{"formula": "MoW2N3", "sg": "R32, No. 155", "case": "R32 atomic arrangement with 58% mixed pairs", "xc": "PBEsol", "volume [Å³ per atom]": 10.0}
{"formula": "AlInHgTe4", "sg": "I-4, No. 82", "xc": "PBEsol", "volume [Å³ per atom]": 32.8}